Crystal, Space group, System, Method, Result
TiMg4N4, "P-1, triclinic", -, r2SCAN+rVV10, magnetization M 0.00 Bohr magnetons per atom
lanthanum oxycarbonate, "Ama2, orthorhombic", -, r2SCAN meta-GGA, magnetization M 0.00 Bohr magnetons per atom
magnesium orthostannate, "Imma, orthorhombic", -, HSE06 hybrid DFT, theoretical band gap 3.27 eV
Ga4GeAs2Se, I-42m, -, r2SCAN+rVV10, D_calc 5.24 g/cm^3; energy above the convex hull of competing phases 0 meV per atom; E_coh 3.51 eV/atom
wurtzite indium antimonide, -, Tl_In, "the study of a defect (r2SCAN+rVV10, against HSE06's band edges)", "defect formation energy E_f (EF at midgap, most favorable chemical potentials) 0.36 eV"
yttrium pyrogermanate, "P41212, tetragonal", -, r2SCAN meta-GGA, D_calc 5.00 g/cm^3; energy above the convex hull of competing phases 17 meV per atom; E_coh 6.07 eV/atom
Bi8Zn3La4(101) surface, "I-42m, tetragonal", -, r2SCAN+rVV10, surface formation energy 0.72 J m⁻²
Nb2SrO4, "Pbcm, orthorhombic", -, HSE06 hybrid DFT, total (electronic + ionic) dielectric constant 11.4